Calculated properties

Compound	Symmetry	Functional	Result
RbBaGaF6	P-31c	DFT (r2SCAN)	m*_DOS (electrons) 0.53 m₀; effective conduction band density of states (300 K) 9.6e+18 cm⁻³; energy of the next conduction band above the lowest one 1.66 eV; hole effective mass 6.8 m₀; hole DOS effective mass 14 m₀; valence band effective density of states Nv at 300 K 1.4e+21 cm⁻³
Cs6GaSb3	P2_1/m	r2SCAN+rVV10	m*_DOS (electrons) 0.49 m₀; effective conduction band density of states (300 K) 8.6e+18 cm⁻³; energy of the next conduction band above the lowest one 0.25 eV; hole effective mass 1.8 m₀; hole DOS effective mass 1.4 m₀; valence band effective density of states Nv at 300 K 4.2e+19 cm⁻³
ordered AgMg0.5Hg0.5Cl3	R3	DFT (r2SCAN)	m*_DOS (electrons) 0.41 m₀; effective conduction band density of states (300 K) 6.6e+18 cm⁻³; energy of the next conduction band above the lowest one 2.41 eV; hole effective mass 4.2 m₀; hole DOS effective mass 7.7 m₀; valence band effective density of states Nv at 300 K 5.3e+20 cm⁻³
RbZn2(BO3)Br2	R32	DFT (r2SCAN)	m*_DOS (electrons) 0.44 m₀; effective conduction band density of states (300 K) 7.4e+18 cm⁻³; energy of the next conduction band above the lowest one 2.29 eV; hole effective mass 2.5 m₀; hole DOS effective mass 5.8 m₀; valence band effective density of states Nv at 300 K 3.5e+20 cm⁻³
Te2BrCl	C2/m	r2SCAN+rVV10	m*_DOS (electrons) 0.75 m₀; effective conduction band density of states (300 K) 1.6e+19 cm⁻³; energy of the next conduction band above the lowest one 0.44 eV; hole effective mass 1.6 m₀; hole DOS effective mass 1.7 m₀; valence band effective density of states Nv at 300 K 5.4e+19 cm⁻³
CH6N6O	P2_1/c	r2SCAN+rVV10	m*_DOS (electrons) 12 m₀; effective conduction band density of states (300 K) 1e+21 cm⁻³; energy of the next conduction band above the lowest one 0.00 eV; hole effective mass 8.4 m₀; hole DOS effective mass 6.3 m₀; valence band effective density of states Nv at 300 K 3.9e+20 cm⁻³
Pb4Eu3BiO14	R-3m	DFT (r2SCAN)	m*_DOS (electrons) 3.2 m₀; effective conduction band density of states (300 K) 1.4e+20 cm⁻³; energy difference from the first conduction band to the next with the same spin 0.06 eV; opposite-spin CB edge relative to the overall CB minimum 1.28 eV; hole effective mass 1.9 m₀; hole DOS effective mass 1.4 m₀
KIn5Br6	C2/m	r2SCAN+rVV10	m*_DOS (electrons) 0.71 m₀; effective conduction band density of states (300 K) 1.5e+19 cm⁻³; energy of the next conduction band above the lowest one 0.80 eV; hole effective mass 0.54 m₀; hole DOS effective mass 1.1 m₀; valence band effective density of states Nv at 300 K 3e+19 cm⁻³
cobalt(II) orthosilicate	Imma	r2SCAN+U	m*_DOS (electrons) 12 m₀; effective conduction band density of states (300 K) 1e+21 cm⁻³; energy difference from the first conduction band to the next with the same spin 0.01 eV; hole effective mass 23 m₀; hole DOS effective mass 14 m₀; valence band effective density of states Nv at 300 K 1.4e+21 cm⁻³
C18H4CuF10N2O4	P-1	r2SCAN+rVV10	m*_DOS (electrons) 13 m₀; effective conduction band density of states (300 K) 1.2e+21 cm⁻³; energy difference from the first conduction band to the next with the same spin 0.29 eV; hole DOS effective mass 11 m₀; valence band effective density of states Nv at 300 K 9.2e+20 cm⁻³; VB1–VB2 splitting in the spin channel of the VBM 0.11 eV
Ag2Hf3OF12	R-3m	DFT (r2SCAN)	m*_DOS (electrons) 0.75 m₀; effective conduction band density of states (300 K) 1.6e+19 cm⁻³; energy of the next conduction band above the lowest one 1.14 eV; hole effective mass 27 m₀; hole DOS effective mass 23 m₀; valence band effective density of states Nv at 300 K 2.8e+21 cm⁻³
K3Pm2TbS6	C2/m	r2SCAN+rVV10	m*_DOS (electrons) 1.4 m₀; effective conduction band density of states (300 K) 4.1e+19 cm⁻³; energy of the next conduction band above the lowest one 0.46 eV; hole effective mass 0.92 m₀; hole DOS effective mass 1.7 m₀; valence band effective density of states Nv at 300 K 5.5e+19 cm⁻³
Sr7Sn(BO3)6	R-3	DFT (r2SCAN)	m*_DOS (electrons) 0.65 m₀; effective conduction band density of states (300 K) 1.3e+19 cm⁻³; energy of the next conduction band above the lowest one 1.77 eV; hole effective mass 17 m₀; hole DOS effective mass 20 m₀; valence band effective density of states Nv at 300 K 2.2e+21 cm⁻³
CdInCrO4	Imma	r2SCAN+U	m*_DOS (electrons) 0.31 m₀; effective conduction band density of states (300 K) 4.3e+18 cm⁻³; energy difference from the first conduction band to the next with the same spin 0.75 eV; hole effective mass 3.7 m₀; hole DOS effective mass 6.4 m₀; valence band effective density of states Nv at 300 K 4.1e+20 cm⁻³
Na3Al(HPO4)(PO4)(OH)	C2/m	DFT (r2SCAN)	m*_DOS (electrons) 0.53 m₀; effective conduction band density of states (300 K) 9.6e+18 cm⁻³; energy of the next conduction band above the lowest one 2.18 eV; hole effective mass 44 m₀; hole DOS effective mass 19 m₀; valence band effective density of states Nv at 300 K 2.1e+21 cm⁻³
orthorhombic Sb2Se3	Pnma	r2SCAN+rVV10	m*_DOS (electrons) 1.5 m₀; effective conduction band density of states (300 K) 4.4e+19 cm⁻³; energy of the next conduction band above the lowest one 0.00 eV; hole effective mass 0.91 m₀; hole DOS effective mass 2.8 m₀; valence band effective density of states Nv at 300 K 1.2e+20 cm⁻³
Ca3In2Cl8	C2/m	r2SCAN+rVV10	m*_DOS (electrons) 3.8 m₀; effective conduction band density of states (300 K) 1.9e+20 cm⁻³; energy of the next conduction band above the lowest one 0.02 eV; hole effective mass 2.8 m₀; hole DOS effective mass 7.6 m₀; valence band effective density of states Nv at 300 K 5.2e+20 cm⁻³
SrCaLaSbO6	P-1	DFT (r2SCAN)	m*_DOS (electrons) 0.77 m₀; effective conduction band density of states (300 K) 1.7e+19 cm⁻³; energy of the next conduction band above the lowest one 0.19 eV; hole effective mass 2.5 m₀; hole DOS effective mass 3.9 m₀; valence band effective density of states Nv at 300 K 1.9e+20 cm⁻³
Zn3(HPO4)(SeO3)2·H2O	P-1	DFT (r2SCAN)	m*_DOS (electrons) 4.2 m₀; effective conduction band density of states (300 K) 2.1e+20 cm⁻³; energy of the next conduction band above the lowest one 0.07 eV; hole effective mass 2.7 m₀; hole DOS effective mass 3.6 m₀; valence band effective density of states Nv at 300 K 1.7e+20 cm⁻³
Hg5O4Cl2	Ibam	DFT (r2SCAN)	m*_DOS (electrons) 0.27 m₀; effective conduction band density of states (300 K) 3.6e+18 cm⁻³; energy of the next conduction band above the lowest one 2.15 eV; hole effective mass 1.5 m₀; hole DOS effective mass 4.3 m₀; valence band effective density of states Nv at 300 K 2.2e+20 cm⁻³
Y2WO6	P2/c	DFT (r2SCAN)	m*_DOS (electrons) 12 m₀; effective conduction band density of states (300 K) 1e+21 cm⁻³; energy of the next conduction band above the lowest one 0.00 eV; hole effective mass 5.7 m₀; hole DOS effective mass 7.0 m₀; valence band effective density of states Nv at 300 K 4.7e+20 cm⁻³
Na2CuFeF7	Cc	r2SCAN+U	m*_DOS (electrons) 15 m₀; effective conduction band density of states (300 K) 1.4e+21 cm⁻³; energy difference from the first conduction band to the next with the same spin 0.00 eV; hole effective mass 9.3 m₀; hole DOS effective mass 11 m₀; valence band effective density of states Nv at 300 K 9.2e+20 cm⁻³
PaOS	P4/nmm	DFT (r2SCAN)	m*_DOS (electrons) 11 m₀; effective conduction band density of states (300 K) 9.2e+20 cm⁻³; energy difference from the first conduction band to the next with the same spin 0.00 eV; hole effective mass 4.1 m₀; hole DOS effective mass 9.8 m₀; valence band effective density of states Nv at 300 K 7.7e+20 cm⁻³
GdHO	F-43m	DFT (r2SCAN)	m*_DOS (electrons) 2.4 m₀; effective conduction band density of states (300 K) 9.5e+19 cm⁻³; energy difference from the first conduction band to the next with the same spin 0.00 eV; hole effective mass 2.8 m₀; hole DOS effective mass 9.7 m₀; valence band effective density of states Nv at 300 K 7.6e+20 cm⁻³
LiGdPtSn	F-43m	DFT (r2SCAN)	m*_DOS (electrons) 4.7 m₀; effective conduction band density of states (300 K) 2.5e+20 cm⁻³; energy difference from the first conduction band to the next with the same spin 0.54 eV; hole effective mass 0.28 m₀; hole DOS effective mass 1.4 m₀; valence band effective density of states Nv at 300 K 4.2e+19 cm⁻³
KYb2F7	Cmmm	DFT (r2SCAN)	m*_DOS (electrons) 25 m₀; effective conduction band density of states (300 K) 3.1e+21 cm⁻³; energy difference from the first conduction band to the next with the same spin 0.00 eV; opposite-spin CB edge relative to the overall CB minimum 4.58 eV; hole effective mass 16 m₀; hole DOS effective mass 7.4 m₀
K2Mn(SO4)F3	Pbcn	r2SCAN+U	m*_DOS (electrons) 19 m₀; effective conduction band density of states (300 K) 2.1e+21 cm⁻³; energy difference from the first conduction band to the next with the same spin 0.00 eV; hole effective mass 6.8 m₀; hole DOS effective mass 12 m₀; valence band effective density of states Nv at 300 K 1e+21 cm⁻³
LiBaSF	P4/nmm	DFT (r2SCAN)	m*_DOS (electrons) 0.79 m₀; effective conduction band density of states (300 K) 1.8e+19 cm⁻³; energy of the next conduction band above the lowest one 0.02 eV; hole effective mass 1.7 m₀; hole DOS effective mass 5.3 m₀; valence band effective density of states Nv at 300 K 3.1e+20 cm⁻³
Rb5AuH4	C2/m	r2SCAN+rVV10	m*_DOS (electrons) 0.92 m₀; effective conduction band density of states (300 K) 2.2e+19 cm⁻³; energy of the next conduction band above the lowest one 0.77 eV; hole effective mass 1.1 m₀; hole DOS effective mass 2.6 m₀; valence band effective density of states Nv at 300 K 1.1e+20 cm⁻³
portlandite (hydrated lime)	-	r2SCAN+rVV10	m*_DOS (electrons) 0.50 m₀; effective conduction band density of states (300 K) 8.7e+18 cm⁻³; energy of the next conduction band above the lowest one 3.16 eV; hole effective mass 2.0 m₀; hole DOS effective mass 4.7 m₀; valence band effective density of states Nv at 300 K 2.6e+20 cm⁻³
C2H3CdCl2N3S	P21/c	r2SCAN+rVV10	m*_DOS (electrons) 14 m₀; effective conduction band density of states (300 K) 1.3e+21 cm⁻³; energy of the next conduction band above the lowest one 0.00 eV; hole effective mass 7.4 m₀; hole DOS effective mass 6.6 m₀; valence band effective density of states Nv at 300 K 4.3e+20 cm⁻³
C12H26Cl2N6O12Pd	P-1	r2SCAN+rVV10	m*_DOS (electrons) 13 m₀; effective conduction band density of states (300 K) 1.2e+21 cm⁻³; energy of the next conduction band above the lowest one 0.04 eV; hole effective mass 34 m₀; hole DOS effective mass 17 m₀; valence band effective density of states Nv at 300 K 1.8e+21 cm⁻³